HSE06 gives GaS (C2/m) a theoretical E_g (direct) of 2.77 eV and a theoretical E_g^SOC of 2.73 eV. When GaS (hexagonal layered, P63/mmc) is measured, the smallest direct gap is 3.1 eV. When GaS (phase not stated) is measured, the band gap is 2.5 eV (indirect, bulk).